Calculated properties

Formula, Space group, Case, Theory, Remark, Result
"elementary step SiH3N(CH3)2* → N(CH3)2* + SiH3* over (Ni,Si)-terminated NiSi(010) indexed with b < a < c", -, -, rev-vdW-DF2, -, "N–Si distance in the transition state, breaking bond 3.06 Å; rigid-slab imaginary frequency at the first-order saddle point, given as a positive number 153 cm⁻¹; net atomic Bader charges summed over the adsorbate in the transition state -0.70 e; ZPE difference between transition state and initial state -0.05 eV"
(10-10)-oriented AlN with one Al–NH2 bond per surface Al and one N–H bond per surface N, -, "etch step *Al + *NH2 + HI(g) → *Al-I + NH3(g) (HI turning NH2 into NH3), cell area 0.93 nm²", RPBE//r2SCAN+rVV10, not checked against measurements, "E_rxn (non-interacting products minus non-interacting reactants) -0.46 eV; ΔE_rxn (separated reactants → separated products, best site found) -0.55 eV"
the reactant complex of the gas-phase protolysis YCp3 + CH3OH → Y(CH3O)Cp2 + CpH, -, singlet, PBE0-D3(BJ)//ωB97X-D3(BJ), not checked against measurements, enthalpy relative to the separated reactants at 298 K -55.0 kJ mol⁻¹
cubic Mo3Si, Pm-3n, Ti dopant on a Si site (Ti_{Si}), RPBE on r2SCAN geometries, not checked against measurements, heat of solution of titanium (references: bulk Ti and bulk Si) 1.18 eV
amorphous In-Ga oxide (In:Ga = 1:2), -, "O atom (bonded to 2 In and 1 Ga; 3.88 Å from the defect) at interstitial H (charge +1; as a hydroxyl; nearest metals Ga at 2.4 Å, In at 2.8 Å, Ga at 2.8 Å, In at 3.0 Å and Ga at 3.1 Å)", LAK on r2SCAN geometries, such values missed their lab check; a learned potential made the glass, ¹⁷O quadrupole coupling C_Q (eQV_zz/h) 5.27 MHz
interstitial C near the interface of amorphous HfO2 on amorphous InGaZn4O7, -, "1.7 Å into the amorphous InGaZn4O7 from interface 2, bonded to 3 O at charge +4, bonded to 2 O + 1 Zn at charge +2, Fermi level at the VBM of amorphous InGaZn4O7, against graphite", HISS, one site in one model; not checked against measurements, formation energy (q = +2) -3.79 eV
Ag at the Ir(111)/3C-SiC(111) coincidence interface with Si-terminated SiC, -, "ground-state solute site, one solute per 0.77 nm² of interface, lattice-matched at 4:3 surface cells with a 30° twist, SiC strained by 1.9% and 1.9%", r²SCAN, "an idealized interface, with no sites tried inside the SiC", d_min(Ag-Ir) at the Ag solute 2.70 Å; d_min(Ag-C) at the Ag solute 2.71 Å; d_min(Ag-Si) at the Ag solute 2.87 Å; Q_Bader(Ag solute) 0.19 e; Hirshfeld magnetic moment on the Ag solute atom 0.00 μ_B; V_Vor(Ag solute) 15.3 Å³
the third transition state in the aqueous cleavage of the Si-Si bond of Si(SiH3)(OH)2-SiH3 (a cluster model of silicon) by water, -, "6 further explicit waters, in pure water, associative path; at this point: H transfer", ωB97M-V/SMD//B3LYP-D4, -, IAO partial charge of the central Si 1.50 e; IAO charge on the leaving Si -0.13 e
amorphous ternary oxide containing gallium and zinc in a mole ratio of 2 to 1, -, "O atom (neighbours Ga at 1.93 Å (which has 4 O), Ga at 2.01 Å (4 O), Zn at 2.10 Å (4 O), Zn at 2.12 Å (4 O); 2.54 Å from the defect) at an O vacancy (charge +2; the missing O was bonded to 2 Ga and 1 Zn; nearest metals Ga at 2.0 Å, Ga at 2.4 Å, Zn at 2.9 Å, Ga at 3.0 Å and Zn at 3.7 Å)", LAK on r2SCAN geometries, such values missed their lab check; a learned potential made the glass; includes a lasting rearrangement of the glass, ¹⁷O quadrupole coupling C_Q (eQV_zz/h) 2.37 MHz; electric field gradient asymmetry parameter 0.49
cubic BN, F-43m, "cleavage along the (100) plane, fracture surfaces ending in B and N layers respectively, originally 0.90 Å apart", r²SCAN, not checked against measurements; may depend on the slab's thickness, work of cleavage into two relaxed (1×1) surfaces 18.19 J m⁻²; sum of the unrelaxed surface energies of the two cleavage faces (γ_1 + γ_2) 18.91 J m⁻²; unrelaxed cleavage energy per broken bond 3.85 eV
amorphous InGaZnO_x (In/Ga/Zn molar ratio 1/3/2), -, "In atom (neighbours O at 2.05, 2.09, 2.13, 2.15 and 2.15 Å; nearest metal Ga at 2.92 Å), melt-quench model no. 8, without defects", r2SCAN ΔSCF, not checked against measurements; a learned potential made the glass, core-electron binding energy shift ΔCEBE of In 3d from the In mean in the defect-free film 0.17 eV
"SnS-type GeSe monolayer, uncharged 180° domain wall", -, "at +4% strain along the armchair axis with the other axis held, started on a row with an upper metal, two walls per 6 cells", r2SCAN+rVV10, "not checked against measurements; the wall may be at a saddle, and functionals differ widely", DW energy E_DW (negative if the striped state is preferred) 203.43 meV/Å; maximum polar displacement within a domain as a fraction of the single-domain value 1.07
reaction Ir(hfac)(CO)2* → Ir(CO)2* + hfac* on Ir(111) precovered with 7.4 Si per nm², -, "1.61 nm² cell, hfac: hexafluoroacetylacetonate", harmonic transition-state theory on optB88-vdW//rev-vdW-DF2, "the same calculation in rev-vdW-DF2 missed its lab check on clean surfaces' barriers; only an estimate, as no saddle converged; may be too fast, as any rise to the separated fragments isn't counted", log10 of the reaction probability per gas-surface collision at 300 °C 0.0
"SiO2 α-quartz (0001) with 9.7 geminal Si–OH per nm², following replacement of 6.3 OH per nm² with Cl", -, "one impact of a neutral 50 eV Ar atom, incident along the surface normal, on a trajectory passing 1.52 Å from the Cl atom 0.7 Å above the top and 1.33 Å from the O atom 2.2 Å below the top, substrate at 0 K, at the moment of maximum force on the projectile", r2SCAN molecular dynamics, "the total energy wasn't well conserved; one trajectory, not a mean", projectile's kinetic energy 25.30 eV
Co, Fm-3m, "solute Sn on the (111) surface, unreconstructed, with the B step (close-packed, with a triangular microfacet), on the vicinal (332) surface with terraces 11.3 Å wide, one Sn per 7.3 Å of step, relative to Sn in place of a top-layer Co atom in the terrace's middle", r2SCAN+rVV10 on rescaled PBEsol geometries, not checked against measurements, "site energy of the solute embedded in the step edge in place of one cobalt atom -0.45 eV; site energy for substitution of a top-layer Co atom at the foot of the step 1.60 eV; energy of the adatom site at the step, with the extra Co atom at its bulk chemical potential -0.06 eV; site energy of the solute adsorbed on the terrace, with a bulk reservoir for the extra cobalt atom 0.49 eV"
gaseous NHCl, -, name: chlorohydridonitrogen, G0W0@ωB97X-D3(BJ)//ωB97X-D3(BJ), not checked against measurements, "binding energy of occupied level 1 counted down from the HOMO, degenerate levels counted once 10.9 eV; binding energy of occupied level 2 counted down from the HOMO, degenerate levels counted once 11.1 eV; binding energy of occupied level 3 counted down from the HOMO, degenerate levels counted once 11.6 eV; binding energy of occupied level 4 counted down from the HOMO, degenerate levels counted once 13.3 eV; binding energy of occupied level 5 counted down from the HOMO, degenerate levels counted once 14.1 eV; binding energy of occupied level 6 counted down from the HOMO, degenerate levels counted once 14.6 eV"
cubic C, Fd-3m, "B-Mg pair (B_{C}–Mg_{C}), charge 0, spin 1/2, about Cs symmetry, nucleus: C with 4 C at 1.53 to 1.55 Å, 2.34 Å from the atom with the most spin, mean of 2 alike", r2SCAN on HSE06 geometries, in a test radical the isotropic part was over 25% off the all-electron value, isotropic ¹³C hyperfine coupling constant 29.4 MHz; dipolar ¹³C hyperfine coupling constant T (A∥ = a_iso + 2T) 5.32 MHz
BeSe, F-43m, "in tension along [110], other stresses relaxed", RPBE, -, true stress at 1% elongation 1.27 GPa; true stress at 2.5% elongation 3.02 GPa; true stress at 5% elongation 5.61 GPa; true stress at 7.5% elongation 7.79 GPa; true stress at 10% elongation 9.61 GPa; true stress at 12.5% elongation 11.1 GPa
alpha-AlF3, -, "Cr interstitial (Cr_{i}), under the most favourable growth conditions for the dopant, Δμ_Cr = 0 eV relative to the elemental phase", r2SCAN with HSE06 band edges, a lower state may be missing; not checked against measurements, formation energy in the -2 charge state with the Fermi level at the valence band maximum 26.55 eV
SiF2 adsorbed on Si-terminated ZrSi2(021) (axes c < a < b), -, -, detailed balance with unit sticking on optB88-vdW//rev-vdW-DF2, the same calculation in rev-vdW-DF2 missed its lab check on binding energies, log10(k_des/s⁻¹) at 200 °C -3.9; log10(k_des/s⁻¹) at 300 °C -0.3; log10(k_des/s⁻¹) at 400 °C 2.1
a 6-atom Fe cluster on bare RuAl(110), -, unreacted with the surface, r2SCAN+rVV10, this method missed its lab check; the program warned about an electronic state; the slab's magnetism may be an artefact; its magnetic state differs between methods, "total energy difference, heaped or upright configuration minus flat-lying configuration 0.96 eV"
aqueous Si-Ge scission with HF as the etching species (Si(GeH3)(OH)2-GeH3 cluster for SiGe), -, "explicit solvation by 4 further H2O, 1 mol dm⁻³ etchant, by an associative mechanism", B3LYP-D4/C-PCM, this method missed its lab check; ωB97M-V's barriers for Ge and SiGe are far above those from measured etch rates, Gibbs energy change at 25 °C on going from the structure at the foot of the ωB97M-V barrier to the one at its top 62.5 kJ mol⁻¹
hexagonal SiC, P6_3mc, "Nb_Si at the Si core of the vacancy-type Frank partial dislocation, 4H, 1/4[0001] Burgers vector, ⟨11-20⟩ line, (0001) fault, lowest core configuration found, one defect per 12.3 Å of dislocation line", HSE06 on r2SCAN geometries, the same calculation in r2SCAN missed its lab check in Si, "defect–dislocation interaction energy at defect charge q = +1, with attraction counted as positive 1.28 eV; defect–dislocation interaction energy at defect charge q = 0, with attraction counted as positive 1.77 eV; defect–dislocation interaction energy at defect charge q = -1, with attraction counted as positive 2.38 eV"
reaction AlH3(N(CH3)3)* → AlH3* + N(CH3)3* on Al/Sc-terminated Al3Sc(111) precovered with 2.5 acac per nm², -, "2.03 nm² cell, acac: acetylacetonate", RPBE//rev-vdW-DF2, "the barrier may be too high, as the path starts above the reactants' lowest state", "apparent activation barrier, referenced to the gas-phase reactant 1.10 eV"
GaN, -, "Li-S pair (Li_{Ga}–S_{N}), charge 0, spin 1/2, about Cs symmetry, nucleus: Li with 3 N at 1.91 to 2.23 Å and 1 S at 2.25 Å, part of the defect, 2.23 Å from the atom with the most spin", HSE06, -, isotropic hyperfine constant a(⁷Li) 1.22 MHz; axial component b of the ⁷Li hyperfine tensor (A∥ = A_iso + 2b) 3.33 MHz; C_Q(⁷Li) 0.42 MHz; asymmetry parameter η 0.38; spin-up minus spin-down electron count in the atom's Voronoi cell 0.029 electrons; spin-up minus spin-down p occupation in the atom's PAW sphere 0.003 electrons
amorphous In-Ga-Zn oxide (In:Ga:Zn = 2:3:1), -, "In atom (bonded to 6 O; 3.93 Å from the defect) at an O vacancy holding one H (charge +1; as H on metal; the missing O was bonded to 2 In, 1 Ga and 1 Zn; nearest metals Ga at 2.1 Å, In at 2.2 Å, Zn at 2.3 Å, In at 2.9 Å and Ga at 3.5 Å)", HSE06 on r2SCAN geometries, "such values missed their lab check, which had only other elements; a learned potential made the glass", ¹¹⁵In quadrupole coupling C_Q (eQV_zz/h) -167 MHz
c-BAs, -, Er on B's site, HSE06, -, "nearest-neighbour distance d_NN of Er (neighbour: As), charge +2 2.48 Å; distance of the Er atom from the lattice site, charge +2 0.92 Å; nearest-neighbour distance d_NN of Er (neighbour: As), charge +1 2.50 Å; distance of the Er atom from the lattice site, charge +1 0.88 Å; nearest-neighbour distance d_NN of Er (neighbour: As), charge 0 2.44 Å; distance of the Er atom from the lattice site, charge 0 1.08 Å"
the aqueous cleavage of the Si-O bond of Si(OSiH3)3-OH (a cluster model of SiO2) by NH3, -, "3 further explicit waters, etchant at 1 mol/L, associative path", ωB97M-V/SMD//B3LYP-D4, this method missed its lab check, "maximum Gibbs energy rise from the reactants or any minimum to a later transition state at 25 °C 134.6 kJ mol⁻¹; log₁₀(k_TST/s⁻¹) per bond (25 °C, [etchant] = 1 M) -10.8; log_10 of the per-bond second-order Eyring rate constant (M⁻¹ s⁻¹) at 25 °C in the dilute limit -10.8"
monoclinic Ga2O3, -, "K dopant on a Ga site (K_{Ga}), charge +2, spin 2, on the Ga site with 4 O at a mean 1.84 Å, about C1 symmetry, nucleus: K with 5 O at 2.23 to 3.12 Å, part of the defect, 2.23 Å from the atom with the most spin", DD-PBE0 on HSE06 geometries, "a lower, rearranged state exists; the ground state is unsure; the isotropic part lacks core polarization", isotropic hyperfine constant a_iso of potassium-39 12.6 MHz; anisotropic ³⁹K hyperfine constant b (A∥ = a + 2b) -1.32 MHz
amorphous InGaZnO_x (In/Ga/Zn molar ratio 3/1/1), -, "In atom (bonded to 6 O at 2.04 to 2.32 Å), melt-quench model no. 6, without defects", r²SCAN, "such values missed their lab check, which had only other elements; a learned potential made the glass", ¹¹⁵In quadrupole coupling C_Q (eQV_zz/h) 278 MHz; electric field gradient asymmetry parameter 0.53
N at a subsurface interstitial site of Mo(100), -, "N coverage of 1.3 atoms/nm², most favorable site at most 2.15 Å beneath the surface", r2SCAN+rVV10 on rescaled rev-vdW-DF2 geometries, "the same calculation in rev-vdW-DF2 missed its lab check on pure metals; run without spin, though it may be magnetic; reference state: run without spin, though it may be magnetic", relative energy vs. surface N 2.11 eV
diffusion of fluorine along a Σ7 (321)[-111] symmetrical tilt grain boundary in face-centered cubic rhodium, -, -, r²SCAN, this method missed its lab check, energy barrier for migration along [-111] of the pair formed by F on a Rh site and a Rh vacancy 1.37 eV; energy barrier for migration along [1-45] of the pair formed by F on a Rh site and a Rh vacancy 1.45 eV; interstitial F E_m ∥ [-111] 0.56 eV; interstitial F E_m ∥ [1-45] 1.14 eV